First-principles data

Formula & System & Method & Remark & Result \\
\hline
gas-phase protolysis RuCp2 + CH3OH → Ru(CH3O)Cp + CpH & - & ωB97X-D3(BJ) & - & length of the newly formed Ru–O bond in the first product 1.85 Å; Mayer bond order (MBO) of the newly formed Ru–O bond in the first product 0.80; Hirshfeld stockholder charge on the first product's ruthenium atom 0.34 e; r_H–C (new bond in product 2) 1.11 Å; Mayer bond order of the second product's new hydrogen–carbon bond 0.92 \\
gaseous RuO3F⁻ & triplet, anion of: fluorotrioxoruthenium & ωB97X-D3(BJ) & - & Ru–O distance (center to ligand) 1.712 Å; ruthenium–fluorine distance 1.901 Å; F–Ru–O valence angle 103 degrees; O–Ru–O angle 115 degrees \\
gaseous RuOBr⁻ & quintet, anion of: bromooxoruthenium & ωB97X-D3(BJ) & - & ruthenium–oxygen distance 1.754 Å; ruthenium–bromine distance 2.552 Å; Br–Ru–O valence angle 180 degrees \\
gaseous Ru(OAc)3⁻ & singlet, anion of: tris(acetato)ruthenium & ωB97X-D3(BJ) & - & Ru–O distance (center to ligand) 2.160 Å; θ_min(O–Ru–O) 61 degrees; θ_max(O–Ru–O) 164 degrees \\
gas-phase reaction Ru(C2H5)Cp(CO)2 + SiH3OH → Ru(OSiH3)Cp(CO)2 + C2H6 & second reactant: a molecular model of a lone silanol, in its smallest model; surface modeled: silica & ωB97X-D3(BJ) & - & length of the newly formed Ru–O bond in the first product 2.05 Å; Mayer bond order (MBO) of the newly formed Ru–O bond in the first product 0.68; Hirshfeld stockholder charge on the first product's ruthenium atom 0.40 e; r_H–C (new bond in product 2) 1.10 Å; Mayer bond order of the second product's new hydrogen–carbon bond 0.98 \\
gas-phase reaction Ru(dmpd)2 + Si(OH)4 → Ru(OSi(OH)3)(dmpd) + Hdmpd & second reactant: a molecular model of a silanol, in a model with no Si-H; surface modeled: silica; Hdmpd: 2,4-dimethyl-1,3-pentadiene, dmpd: 2,4-dimethylpentadienyl & ωB97X-D3(BJ) & the new group bends back onto the metal, which a surface may not allow & length of the newly formed Ru–O bond in the first product 2.03 Å; Mayer bond order (MBO) of the newly formed Ru–O bond in the first product 0.53; Hirshfeld stockholder charge on the first product's ruthenium atom 0.41 e \\
gaseous Ru(OAc)2 & name: bis(acetato)ruthenium & ωB97X-D3(BJ) & - & Ru–O distance (center to ligand) 2.081 Å; θ_min(O–Ru–O) 63 degrees; θ_max(O–Ru–O) 180 degrees \\
gaseous Ru(dmae)2 & dmae: 2-dimethylaminoethoxo & PBE0-D3(BJ) & a ground state's spin is unsure & distance from the central Ru to the ligand O atom 1.970 Å; distance from the central Ru to the ligand N atom 2.128 Å; q_IAO of the central Ru 0.74 e; q_Bader(Ru), central atom 1.03 e \\